{"formula": "a regular Si-Si bond with added S near the interface of Si4O5N2 on Si(001)", "case": "0.1 Å into the amorphous Si4O5N2 from interface 2", "xc": "TASK", "remark": "one site in one model; one charge is only metastable; the passivant doesn't stay bonded at the defect; includes a wider rearrangement of the stack; the same calculation in HSE06 missed its lab check", "thermodynamic charge-state transition energy (0/-1) from the top of the silicon valence band [eV]": 2.07, "thermodynamic charge-state transition energy (0/-2) from the top of the silicon valence band [eV]": 1.49}
{"formula": "near-interface N vacancy in Si₂N₂O/Si(001)", "case": "interface 1, depth 4.3 Å into a-Si₂N₂O, 3 silicon neighbors", "xc": "HISS", "remark": "one site in one model; the same calculation in HSE06 missed its lab check", "thermodynamic charge-state transition energy (+1/0) from the top of the silicon valence band [eV]": 0.52, "thermodynamic charge-state transition energy (0/-1) from the top of the silicon valence band [eV]": 1.35}
{"formula": "O vacancy with 2 N in place of 2 O beside it near the interface of Al2O3 on Si(001)", "case": "located 0.2 Å into the amorphous Al₂O₃ film from interface 1, the upper (001) silicon surface", "xc": "r²SCAN", "remark": "one site in one model; one charge is only metastable; includes a wider rearrangement of the stack; its rebonding leaves an atom further out short of a bond; the same calculation in HSE06 missed its lab check", "thermodynamic charge-state transition energy (-1/-2) from the top of the silicon valence band [eV]": -0.18}
{"formula": "interstitial O near the interface of Hf₀.₅Zr₀.₅O₂/SiO₂ on Si(001)", "case": "d = 0.1 Å into Si, interface 4, lower Si (001)/SiO₂, q = 0: bonded to 2 Si, q = -2: bonded to 2 Si", "xc": "r²SCAN", "remark": "one site in one model; one charge is only metastable; the defect moves or rebonds away from this site; not converged with the cell's size; its depth differs with its charge; the same calculation in HSE06 missed its lab check", "thermodynamic charge-state transition energy (0/-2) from the top of the silicon valence band [eV]": 1.72, "thermodynamic charge-state transition energy (-1/-2) from the top of the silicon valence band [eV]": 1.64}
{"formula": "P_Si–H complex near the Si(001)/HfO₂ interface", "case": "d = 8.5 Å into Si, interface 1: upper Si(001)/HfO₂", "xc": "r²SCAN", "remark": "one site in one model; a metastable level in HSE06; the passivant doesn't stay bonded at the defect; the same calculation in HSE06 missed its lab check", "thermodynamic charge-state transition energy (+2/+1) from the top of the silicon valence band [eV]": 0.06, "thermodynamic charge-state transition energy (+1/0) from the top of the silicon valence band [eV]": 0.02}
{"formula": "O vacancy near the interface of Al₂O₃/SiO₂ on the Si(001) substrate", "case": "0.9 Å deep in a-SiO₂ on the lower Si(001) face, interface 4, 2 Si neighbours", "xc": "TASK", "remark": "one site in one model; one charge is only metastable; includes a wider rearrangement of the stack; the same calculation in HSE06 missed its lab check", "thermodynamic charge-state transition energy (+2/0) from the top of the silicon valence band [eV]": -1.32}
{"formula": "interstitial H near the Si(001)/Si₃N₄ interface", "case": "within amorphous Si₃N₄, 1.5 Å off interface 2, attached to 1 N in charge state q = +1, to 1 Si in charge state q = -1", "xc": "HSE06", "remark": "one site in one model; a metastable level; the H stays a proton, with its electrons on the stack's own atoms; its depth differs with its charge; this method missed its lab check", "thermodynamic charge-state transition energy (0/-1) from the top of the silicon valence band [eV]": 0.68, "(0/-1) charge transition level below the CBM of Si [eV]": 0.44, "ε(0/-1) − E_VBM, a-Si₃N₄ [eV]": 2.15, "Ec − E(0/-1), amorphous Si₃N₄ [eV]": 2.30}
{"formula": "interstitial H near the Si(001)/HfSiO₄ interface", "case": "0.6 Å into the Si from interface 1, the upper (001) face of Si against HfSiO4, bonded to 1 O at charge +1, bonded to 2 Hf at charge -1", "xc": "HSE06", "remark": "one site in one model; a metastable level; its depth differs with its charge; this method missed its lab check", "thermodynamic charge-state transition energy (0/-1) from the top of the silicon valence band [eV]": 0.35, "(0/-1) charge transition level below the CBM of Si [eV]": 0.77, "ε(0/-1) − E_VBM, a-HfSiO₄ [eV]": 3.12, "Ec − E(0/-1), amorphous HfSiO₄ [eV]": 2.78}
{"formula": "V_O+N near the SiO₂-on-Si(001) interface (model 3)", "case": "at a depth of 5.6 Å in amorphous SiO₂ from interface 1", "xc": "HISS", "remark": "one site in one model; the same calculation in HSE06 missed its lab check", "thermodynamic charge-state transition energy (0/-1) from the top of the silicon valence band [eV]": 0.12}
{"formula": "interstitial O near the interface of ZrO₂/SiO₂ on Si(001)", "case": "2.4 Å into the amorphous SiO2 from interface 3, the second interface of SiO2 with ZrO2, bonded to 2 Si at charge 0, bonded to 2 Si at charge -2", "xc": "HISS", "remark": "one site in one model; one charge is only metastable; the defect moves or rebonds away from this site; not converged with the cell's size; the same calculation in HSE06 missed its lab check", "thermodynamic charge-state transition energy (0/-2) from the top of the silicon valence band [eV]": -0.62, "thermodynamic charge-state transition energy (-1/-2) from the top of the silicon valence band [eV]": -1.26}